Simulation summary

| crystal | case | theory | remark | ionic polarization from formal charges [μC/cm²] |
|---|---|---|---|---|
| SrTiO3 (perovskite, 4 f.u. cell, 3 Ba in place of Sr) | lowest arrangement found, (111) film clamped to the lattice of SrRuO3, space group Pm, pseudocubic axes a ≤ b ≤ c | LDA | not checked against measurements; for one orientation of the dopants; the cell is polar, so this may be a frozen ferroelectric's response; omits the quantum motion that keeps real SrTiO3 non-polar; includes local shifts around the defects | 10.4 |
| Sc-doped anatase TiO2 with 2 Sc substituting for Ti and 1 oxygen vacancy per 12 formula units | lowest arrangement found, stress-free, space group P1, the ideal anatase cell's axes a ≤ b | LDA | not checked against measurements; the cell is polar, so this may be a frozen ferroelectric's response; includes local shifts around the defects | 4.4 |